formula	symmetry	case	method	remark	result
SrWO₄ (110)	Cmc2₁, no. 36	11.2 Å film	HISS	doubtful: the cells may differ in a second way, such as a distortion that only some of them made, so their differences needn't come from the stated change	electron affinity χ 2.4 eV
SrO₂ (100)	Immm, no. 71	14.7 Å film	r²SCAN+D3(BJ)-ATM	-	electron affinity χ 1.3 eV
NbPd₂ (110)	I4/mmm, no. 139	11.8 Å film	optB88-vdW	doubtful: it includes the strain energy of another functional's geometry	surface energy σ 1.9 J m⁻²
Ni₃AlTe₄	I4̄2m, no. 121	-	PET-OMat-S (machine-learned potential)	-	Hill shear modulus 10.48 GPa; VRH Young's modulus 29.78 GPa; C11 71.70 GPa; C12 60.46 GPa; C13 57.23 GPa; C33 72.76 GPa